Within HSE06, the Al–Ta complex (Al(Hf)–Ta(Hf)) in HfO₂ (space group #29) (charge +1, spin 1/2, about C1 symmetry, nucleus: O with 3 Hf at 2.02 to 2.22 Å, 2.68 Å from the atom with the most spin) (remark: the electron may be partly the host's own) is found to have an isotropic ¹⁷O hyperfine coupling a of -10.8 MHz, an axial ¹⁷O hyperfine coupling b (A∥ = a + 2b) of -9.17 MHz, a quadrupole coupling eQVzz/h of ¹⁷O of 1.90 MHz, a field-gradient asymmetry η of 0.44, a net spin on the atom (in its Voronoi cell) of 0.051 electrons and a net s spin on the atom (in its PAW sphere) of 0.002 electrons.
The Hf–N complex (Hf(Y)–N(O)) in bixbyite Y₂O₃ (charge -1, spin 1/2, on the Y site with 6 O at a mean 2.28 Å, about C1 symmetry, nucleus: O with 4 Y at 2.21 to 2.28 Å, 4.15 Å from the atom with the most spin) was studied in PBEsol on HSE06 geometries, where its isotropic ¹⁷O hyperfine coupling a equals -13.0 MHz, its axial ¹⁷O hyperfine coupling b (A∥ = a + 2b) equals -2.73 MHz, its quadrupole coupling eQVzz/h of ¹⁷O equals -0.84 MHz and its net spin on the atom (in its Voronoi cell) equals 0.057 electrons.
Cl grain-boundary diffusion in fcc Au along the Σ5 (210)[001] symmetric tilt boundary was studied in r2SCAN (remark: this method missed its lab check), where its migration barrier of the pair of substitutional Cl and a vacancy on Au sites (along [001]) equals 0.66 eV.
cyclo[C(CH₂CH₃)(SiI₂)CHCHCHCH](ads) → EtCp(ads) + SiI₂(ads) on NiSi(010) with Ni/Si termination (b < a < c setting) was studied in optB88-vdW//rev-vdW-DF2 (remark: the same calculation in rev-vdW-DF2 missed its lab check; a lower path, on which other bonds change too, may exist; only an estimate, as no saddle converged), where its activation barrier from the adsorbed reactant equals 1.15 eV.
Within LAK on r2SCAN geometries, an O atom (bonded to 3 In; to 4 In without the defect; 2.66 Å from the defect) at an O vacancy holding one H (charge -1; as H on metal; the missing O was bonded to 3 In and 1 Ga; nearest metals In at 1.9 Å, In at 2.0 Å, Ga at 2.1 Å, In at 2.7 Å and Ga at 3.7 Å) in amorphous In-Ga mixed oxide with a molar In-to-Ga ratio of 3:1 (remark: such values missed their lab check; a learned potential made the glass; it may ionize in a larger cell; metals trap two of the electrons, and in HSE06 such forms are almost never as stable as charge +1) is found to have a quadrupole coupling C_Q of ¹⁷O of 6.21 MHz.
a wurtzite Al₀.₆₇Sc₀.₃₃N(0001) thin-film capacitor with its top and bottom Mo(110) electrodes shorted together (8 cation planes thick, ordered alloy with zigzag chains of the rarer cation, bcc Mo strained to fit the film, abrupt single-domain model, with 1/3 H added for each outermost cation at its top interface, polarized away from the top interface) was studied in LDA on r2SCAN+rVV10 geometries (remark: not checked against measurements), where its shift of the top interface's electron barrier from the stoichiometric interface's equals 0.02 eV.
Within r2SCAN, interstitial Rh in amorphous GeS₂ (charge state +3, averaged over the lowest-energy site in each cell) (remark: a learned potential made the glass; the guest binds to a flaw of the glass in some cells; charge or spin leaves the guest in some cells; an electronic state is unsure) is found to have a Bader charge of Rh of 0.42 e and a net spin moment of 0.0 μB.
An In atom (bonded to 5 O at 2.10 to 2.25 Å) in amorphous indium gallium zinc oxide with an atomic ratio of In:Ga:Zn = 3:2:1 (pristine, quenched model 7) was studied in HSE06 on r2SCAN geometries (remark: such values missed their lab check, which had only other elements; a learned potential made the glass), where its quadrupole coupling C_Q of ¹¹⁵In equals 259 MHz.